crystal  space group  case  experiment  functional  remark  result
Hf2TiO6  P-3m1  -  -  SCAN  -  direction-averaged hole mass m_h (harmonic mean) 0.696 mₑ
Na2HCl  P4/mbm  -  -  GGA-PBE  -  direction-averaged hole mass m_h (harmonic mean) 1.103 mₑ; C11 50.71 GPa; C12 4.81 GPa; C13 -1.40 GPa; C33 82.23 GPa
Zn5MgO6  Cm  -2.4% uniaxial deformation along [100]  -  PBE+D3  -  direction-averaged hole mass m_h (harmonic mean) 0.628 mₑ
α-Si3N4  -  +2.4% [0001] uniaxial strain, lateral dimensions fixed  -  DFT-LDA  -  direction-averaged hole mass m_h (harmonic mean) 1.500 mₑ
MgZn3O4  P3m1  -1.6% biaxial strain in the (0001) plane  -  PBEsol+D3  -  direction-averaged hole mass m_h (harmonic mean) 0.685 mₑ; elastic strain energy 4.155 meV per atom; average in-plane stress (tensile positive) -3.219 GPa
GeC4Si3  P3m1  at 20 gigapascals  -  GGA-PBE  -  direction-averaged hole mass m_h (harmonic mean) 0.657 mₑ
Ag3Cl2Br  I4/mmm  -  -  GGA-PBE  -  direction-averaged hole mass m_h (harmonic mean) 0.589 mₑ; G_Hill 6.61 GPa; Young's modulus (Voigt–Reuss–Hill average) 18.80 GPa; C11 48.54 GPa; C12 41.85 GPa
zinc blende InP  F-43m  -0.75% uniaxial deformation along [110]  unstrained InP (F-43m): hole mass = 0.56 m_e (300 K)  r²SCAN  -  direction-averaged hole mass m_h (harmonic mean) 0.166 mₑ; elastic strain energy 0.434 meV per atom; axial stress under uniaxial loading (tensile positive) -0.709 GPa
Ti2SrBaO6  P4/mmm  at 1.5 gigapascals  -  rev-vdW-DF2  doubtful  direction-averaged hole mass m_h (harmonic mean) 1.165 mₑ
MoCrO6  Amm2  +0.75% biaxial strain in the (001) plane  -  LAK  -  direction-averaged hole mass m_h (harmonic mean) 1.531 mₑ
GaAl2LuO6  R3  -  -  GGA-PBE  -  direction-averaged hole mass m_h (harmonic mean) 1.843 mₑ
Zr2TiPb3O9  Cmmm  -  -  r²SCAN  doubtful  direction-averaged hole mass m_h (harmonic mean) 0.529 mₑ
Al3As2Sb  P3m1  +1.5% biaxial (10-10) strain at constant perpendicular cell length  -  GGA-PBEsol  -  direction-averaged hole mass m_h (harmonic mean) 0.210 mₑ; elastic strain energy 5.264 meV per atom; average in-plane stress (tensile positive) 2.193 GPa
BaSrGa4Te8  C2  -  -  r2SCAN+D3(BJ)  -  direction-averaged hole mass m_h (harmonic mean) 0.282 mₑ
Zn3MgTe4  P3m1  -  -  optB88-vdW  -  direction-averaged hole mass m_h (harmonic mean) 0.233 mₑ
WMoS2Se2  P3m1  +2% uniaxial strain along [11-20], other dimensions held  -  GLLB-SC  -  direction-averaged hole mass m_h (harmonic mean) 0.757 mₑ
HgI2  -  two-dimensional crystal  -  GLLB-SC  doubtful  direction-averaged hole mass m_h (harmonic mean) 0.862 mₑ
Hf3S4Se2  -  two-dimensional crystal, uniaxial strain of -1% in the sheet plane, transverse to the shortest primitive vector  -  GGA-PBE  -  direction-averaged hole mass m_h (harmonic mean) 0.222 mₑ; elastic strain energy 0.982 meV per atom; uniaxial stress (tension positive) -0.748 N/m
Cs2CdSnBr2Cl4  I4/mmm  -  -  GGA-PBEsol  -  direction-averaged hole mass m_h (harmonic mean) 0.471 mₑ
γ-CuI  F-43m  (111)-plane biaxial strain: +1%  unstrained CuI (F-43m): hole mass = 1.4 m_e (from emission band temperature shift, exciton-electron collision emission)  GFN1-xTB (tight binding)  -  direction-averaged hole mass m_h (harmonic mean) 0.866 mₑ; elastic strain energy 1.673 meV per atom; average in-plane stress (tensile positive) 0.886 GPa
PbSbAsO6  P-31c  (0001)-plane biaxial strain: -2.4%  -  DFT-LDA  -  direction-averaged hole mass m_h (harmonic mean) 0.587 mₑ; elastic strain energy 14.79 meV per atom; average in-plane stress (tensile positive) -7.538 GPa
WMoS4  P-6m2  (0001)-plane biaxial strain: +1.6%  -  GFN1-xTB (tight binding)  doubtful: it relaxed to a cell whose proportions differ from the given one's by over 8%  direction-averaged hole mass m_h (harmonic mean) 0.672 mₑ; elastic strain energy 5.789 meV per atom; average in-plane stress (tensile positive) 3.248 GPa
HgCd2MgSe4  Cm  -  -  GGA-PBEsol  -  direction-averaged hole mass m_h (harmonic mean) 0.169 mₑ
ZrGeO4  I-4m2  at 4 gigapascals  -  r²SCAN  -  direction-averaged hole mass m_h (harmonic mean) 4.800 mₑ